vdW-DF2 run on NbMo2 [Fmmm] finished: DOS within ~0.2 eV of EF = 0.584 states/eV per atom, mean carrier speed at the Fermi energy = 7.330 10⁵ m/s